DFT results

When substitutional N at the O site in low-density amorphous InGaZnO$_4$ (ρ = 5.53 g/cm³) (in place of an O atom that had two Ga neighbors at 1.81 and 1.90 Å and one In neighbor at 2.14 Å) is calculated with HSE06 (relaxed in HSE06) (remark: a learned potential made the glass; not checked against measurements, and a related check on crystals missed; one site in one model), the reaction energy of filling the O vacancy (negative if favourable) (from ½N2, charge 0 when empty and -1 when filled, Fermi level at the conduction band minimum) is 0.71 eV and the reaction energy of filling the O vacancy (negative if favourable) (from ½N2, charge +2 when empty and -1 when filled, Fermi level at the conduction band minimum) is 0.94 eV. When N on O's site in amorphous In-Ga-Zn oxide (In:Ga:Zn = 3:1:1) (at an O site originally bonded to In at 2.06 Å, In at 2.06 Å, In at 2.17 Å) is calculated with HSE06 (relaxed in HSE06) (remark: a learned potential made the glass; not checked against measurements, and a related check on crystals missed; one site in one model), the reaction energy of filling the O vacancy (negative if favourable) (from ½N2, charge 0 when empty and -1 when filled, Fermi level at the conduction band minimum) is 1.25 eV. We ran r2SCAN meta-GGA on N on O's site in amorphous In-Ga oxide (In:Ga = 3:1) (at an O site originally bonded to In at 2.06 Å, In at 2.07 Å, In at 2.10 Å) (remark: a learned potential made the glass; not checked against measurements, and a related check on crystals missed; one site in one model; in a larger cell the conduction band may take its electrons) and found that its reaction energy of filling the O vacancy (negative if favourable) (from ½N2, charge 0 when empty and -1 when filled, Fermi level at the conduction band minimum) is 1.67 eV and its reaction energy of filling the O vacancy (negative if favourable) (from ½N2, charge +2 when empty and -1 when filled, Fermi level at the conduction band minimum) is 2.56 eV. We ran HSE06 hybrid DFT on one N atom replacing one O atom in amorphous In-Zn oxide (In:Zn atomic ratio 1:3) (O site, originally CN = 4 with r(O–Zn) = 1.96, 1.96, 2.00, 2.05 Å) (remark: a learned potential made the glass; not checked against measurements, and a related check on crystals missed; one site in one model) and found that its reaction energy of filling the O vacancy (negative if favourable) (from ½N2, charge 0 when empty and -1 when filled, Fermi level at the conduction band minimum) is 0.02 eV and its reaction energy of filling the O vacancy (negative if favourable) (from ½N2, charge +2 when empty and -1 when filled, Fermi level at the conduction band minimum) is 0.01 eV. We ran HSE06 (relaxed in HSE06) on N on O's site in amorphous In-Ga-Zn oxide (In:Ga:Zn = 2:1:2) (at an O site originally bonded to Zn at 2.01 Å, In at 2.08 Å, In at 2.19 Å, In at 2.24 Å) (remark: a learned potential made the glass; not checked against measurements, and a related check on crystals missed; one site in one model) and found that its reaction energy of filling the O vacancy (negative if favourable) (from ½N2, charge 0 when empty and -1 when filled, Fermi level at the conduction band minimum) is 0.24 eV and its reaction energy of filling the O vacancy (negative if favourable) (from ½N2, charge +2 when empty and -1 when filled, Fermi level at the conduction band minimum) is -1.12 eV. When the O-site F dopant in amorphous InGaZnO (In/Ga/Zn = 4/2/3) (O site with bonds of 1.88 Å to Ga, 2.05 and 2.06 Å to Zn and 2.41 Å to In before substitution) is calculated with DD-PBE0 (remark: a learned potential made the glass; not checked against measurements; one site in one model), the reaction energy of filling the O vacancy (negative if favourable) (from ½F2, charge 0 when empty and +1 when filled, Fermi level at the conduction band minimum) is -4.07 eV and the reaction energy of filling the O vacancy (negative if favourable) (from ½F2, charge +2 when empty and +1 when filled, Fermi level at the conduction band minimum) is -5.24 eV. We ran r2SCAN meta-GGA on Cl on O's site in amorphous In-Ga oxide (In:Ga = 1:1) (at an O site originally bonded to Ga at 1.98 Å, Ga at 2.04 Å, In at 2.16 Å, In at 2.54 Å) (remark: a learned potential made the glass; not checked against measurements; one site in one model) and found that its reaction energy of filling the O vacancy (negative if favourable) (from ½Cl2, charge 0 when empty and +1 when filled, Fermi level at the conduction band minimum) is -2.67 eV and its reaction energy of filling the O vacancy (negative if favourable) (from ½Cl2, charge +2 when empty and +1 when filled, Fermi level at the conduction band minimum) is -2.56 eV. When the O-site F dopant in amorphous InGaZnO (In/Ga/Zn = 2/1/3) (at an O position whose bonds measured 1.94 and 1.97 Å to Zn and 2.12 and 2.27 Å to In before the defect was created) is calculated with HSE06 hybrid DFT (remark: a learned potential made the glass; not checked against measurements; one site in one model), the reaction energy of filling the O vacancy (negative if favourable) (from ½F2, charge 0 when empty and +1 when filled, Fermi level at the conduction band minimum) is -4.18 eV and the reaction energy of filling the O vacancy (negative if favourable) (from ½F2, charge +2 when empty and +1 when filled, Fermi level at the conduction band minimum) is -3.87 eV. We ran HISS on the O-site N dopant in amorphous InGaZnO (In/Ga/Zn = 1/3/2) (in place of an O atom that had two Ga neighbors at 1.86 and 1.89 Å and one In neighbor at 2.19 Å) (remark: a learned potential made the glass; not checked against measurements, and a related check on crystals missed; one site in one model) and found that its reaction energy of filling the O vacancy (negative if favourable) (from ½N2, charge 0 when empty and -1 when filled, Fermi level at the conduction band minimum) is -1.21 eV and its reaction energy of filling the O vacancy (negative if favourable) (from ½N2, charge +2 when empty and -1 when filled, Fermi level at the conduction band minimum) is -2.97 eV. We ran r2SCAN meta-GGA on the O-site F dopant in amorphous InGaZnO (In/Ga/Zn = 5/1/3) (O site with d(O–Zn) = 2.10 Å and d(O–In) = 2.10, 2.12, 2.33 Å in the defect-free cell) (remark: a learned potential made the glass; not checked against measurements; one site in one model) and found that its reaction energy of filling the O vacancy (negative if favourable) (from ½F2, charge 0 when empty and +1 when filled, Fermi level at the conduction band minimum) is -4.83 eV and its reaction energy of filling the O vacancy (negative if favourable) (from ½F2, charge +2 when empty and +1 when filled, Fermi level at the conduction band minimum) is -3.82 eV. We ran HISS on N on O's site in amorphous In-Ga oxide (In:Ga = 1:2) (at an O site originally bonded to Ga at 1.84 Å, In at 2.11 Å, In at 2.19 Å) (remark: a learned potential made the glass; not checked against measurements, and a related check on crystals missed; one site in one model) and found that its reaction energy of filling the O vacancy (negative if favourable) (from ½N2, charge 0 when empty and -1 when filled, Fermi level at the conduction band minimum) is -0.66 eV and its reaction energy of filling the O vacancy (negative if favourable) (from ½N2, charge +2 when empty and -1 when filled, Fermi level at the conduction band minimum) is -2.75 eV. When the O-site N dopant in amorphous InGaZnO (In/Ga/Zn = 2/3/1) (in place of an O atom that had two Ga neighbors at 1.85 and 2.02 Å and one In neighbor at 2.09 Å) is calculated with DD-PBE0 (remark: a learned potential made the glass; not checked against measurements, and a related check on crystals missed; one site in one model; includes a lasting rearrangement of the glass), the reaction energy of filling the O vacancy (negative if favourable) (from ½N2, charge 0 when empty and -1 when filled, Fermi level at the conduction band minimum) is 0.49 eV and the reaction energy of filling the O vacancy (negative if favourable) (from ½N2, charge +2 when empty and -1 when filled, Fermi level at the conduction band minimum) is -0.01 eV. When the O-site N dopant in amorphous InGaZnO (In/Ga/Zn = 3/2/1) (at an O position whose bonds measured 1.98 and 2.11 Å to Ga and 2.12 and 2.19 Å to In before the defect was created) is calculated with HISS (remark: a learned potential made the glass; not checked against measurements, and a related check on crystals missed; one site in one model), the reaction energy of filling the O vacancy (negative if favourable) (from ½N2, charge 0 when empty and -1 when filled, Fermi level at the conduction band minimum) is -0.15 eV and the reaction energy of filling the O vacancy (negative if favourable) (from ½N2, charge +2 when empty and -1 when filled, Fermi level at the conduction band minimum) is -0.78 eV. When F on O's site in amorphous In-Ga-Zn oxide (In:Ga:Zn = 1:1:2) (mean over sites) is calculated with HSE06 (relaxed in HSE06) (remark: a learned potential made the glass; not checked against measurements), the reaction energy of filling the O vacancy (negative if favourable) (from ½F2, charge 0 when empty and +1 when filled, Fermi level at the conduction band minimum) is -4.00 eV and the reaction energy of filling the O vacancy (negative if favourable) (from ½F2, charge +2 when empty and +1 when filled, Fermi level at the conduction band minimum) is -4.54 eV. When N on O's site in amorphous In-Ga-Zn oxide (In:Ga:Zn = 2:1:1) (at an O site originally bonded to Ga at 1.79 Å, Zn at 1.93 Å, In at 2.08 Å) is calculated with HISS (remark: a learned potential made the glass; not checked against measurements, and a related check on crystals missed; one site in one model), the reaction energy of filling the O vacancy (negative if favourable) (from ½N2, charge 0 when empty and -1 when filled, Fermi level at the conduction band minimum) is 0.44 eV and the reaction energy of filling the O vacancy (negative if favourable) (from ½N2, charge +2 when empty and -1 when filled, Fermi level at the conduction band minimum) is -0.52 eV. When one N atom replacing one O atom in amorphous Ga-Zn oxide (Ga:Zn atomic ratio 1:5) (O site, originally CN = 4 with r(O–Zn) = 1.90, 1.95, 1.99, 2.06 Å) is calculated with HISS (remark: a learned potential made the glass; not checked against measurements, and a related check on crystals missed; one site in one model), the reaction energy of filling the O vacancy (negative if favourable) (from ½N2, charge 0 when empty and -1 when filled, Fermi level at the conduction band minimum) is -0.77 eV and the reaction energy of filling the O vacancy (negative if favourable) (from ½N2, charge +2 when empty and -1 when filled, Fermi level at the conduction band minimum) is -2.16 eV. When a single F-for-O substitution in amorphous-phase In$_2$O$_3$ (O site, originally CN = 4 with r(O–In) = 2.05, 2.11, 2.20, 2.23 Å) is calculated with HSE06 hybrid DFT (remark: a learned potential made the glass; not checked against measurements; one site in one model), the reaction energy of filling the O vacancy (negative if favourable) (from ½F2, charge 0 when empty and +1 when filled, Fermi level at the conduction band minimum) is -4.79 eV and the reaction energy of filling the O vacancy (negative if favourable) (from ½F2, charge +2 when empty and +1 when filled, Fermi level at the conduction band minimum) is -4.53 eV. When one F atom replacing one O atom in amorphous In-Zn oxide (In:Zn atomic ratio 1:1) (O site, originally CN = 4 with r(O–In) = 2.10, 2.14, 2.17, 2.18 Å) is calculated with HISS (remark: a learned potential made the glass; not checked against measurements; one site in one model), the reaction energy of filling the O vacancy (negative if favourable) (from ½F2, charge 0 when empty and +1 when filled, Fermi level at the conduction band minimum) is -4.68 eV and the reaction energy of filling the O vacancy (negative if favourable) (from ½F2, charge +2 when empty and +1 when filled, Fermi level at the conduction band minimum) is -4.40 eV. We ran HSE06 hybrid DFT on the O-site Cl dopant in amorphous InGaZnO (In/Ga/Zn = 1/3/6) (where the host O atom was bonded to Zn at 2.15 Å and to In at 2.12, 2.29 and 2.41 Å) (remark: a learned potential made the glass; not checked against measurements; one site in one model; includes a lasting rearrangement of the glass) and found that its reaction energy of filling the O vacancy (negative if favourable) (from ½Cl2, charge 0 when empty and +1 when filled, Fermi level at the conduction band minimum) is -2.40 eV and its reaction energy of filling the O vacancy (negative if favourable) (from ½Cl2, charge +2 when empty and +1 when filled, Fermi level at the conduction band minimum) is -2.43 eV. We ran DD-PBE0 on the O-site Cl dopant in amorphous InGaZnO (In/Ga/Zn = 5/1/6) (O site with Ga–O = 1.84 Å and In–O = 2.06, 2.16 Å before defect formation) (remark: a learned potential made the glass; not checked against measurements; one site in one model) and found that its reaction energy of filling the O vacancy (negative if favourable) (from ½Cl2, charge 0 when empty and +1 when filled, Fermi level at the conduction band minimum) is -0.44 eV and its reaction energy of filling the O vacancy (negative if favourable) (from ½Cl2, charge +2 when empty and +1 when filled, Fermi level at the conduction band minimum) is -1.82 eV.